Task: estimate the r2SCAN-L result for rhombohedral PdAl4Si (R-3m) (remark: doubtful: it includes the strain energy of another functional's geometry).
Answer: E_form -0.27 eV per atom

Q: What does PBEsol give for orthorhombic FeCo3Ni12 (Amm2)?
A: The E_form is -0.01 eV per atom.

Q: What does r²SCAN give for hexagonal CsScS2 (P63/mmc)?
A: The E_form is -2.00 eV per atom.

Task: estimate the PBEsol result for monoclinic Cs8Ag3AuBi4 (C2/m).
Answer: E_form -0.35 eV per atom

Q: What does r²SCAN give for trigonal Ga6As5N (P31m)?
A: The E_form is -0.40 eV per atom.

Task: estimate the r²SCAN result for tetragonal YRh2GaSi (P4/nmm).
Answer: E_form -1.06 eV per atom

Task: estimate the WC result for monoclinic ordered Mg0.5Hg0.25Zn0.25Se0.5S0.5 (C2).
Answer: E_form -0.90 eV per atom

Task: estimate the HSE06 result for rhombohedral CoRh3As4S4 (R3).
Answer: E_form -0.77 eV per atom

Task: estimate the PET-OMAD-S (machine-learned potential) result for trigonal ordered Mg0.5Cd0.25Zn0.25Se (P3m1).
Answer: E_form -0.90 eV per atom

Q: What does r²SCAN give for tetragonal LaGa3Al (I4mm)?
A: The E_form is -0.53 eV per atom.

Q: What does r²SCAN give for monoclinic MgZnHg4Se6 (Cm)?
A: The E_form is -0.53 eV per atom.

Q: What does HSE06 give for rhombohedral Bi2AsTe (R-3m) (remark: doubtful: it includes the strain energy of another functional's geometry)?
A: The E_form is 0.00 eV per atom.

Task: estimate the LDA result for orthorhombic ordered MgSe0.25Te0.75 (Amm2).
Answer: E_form -0.92 eV per atom

Q: What does LDA give for tetragonal Mg4AgIn5 (P4/mmm) (remark: doubtful: it includes the strain energy of another functional's geometry)?
A: The E_form is -0.11 eV per atom.

Q: What does PBEsol+D3(BJ) give for tetragonal AlB2P2As (I-4m2) (remark: doubtful: it includes the strain energy of another functional's geometry)?
A: The E_form is -0.15 eV per atom.

Task: estimate the LDA result for WMo4Se10 (Cm) (remark: doubtful: it includes the strain energy of another functional's geometry).
Answer: E_form -0.65 eV per atom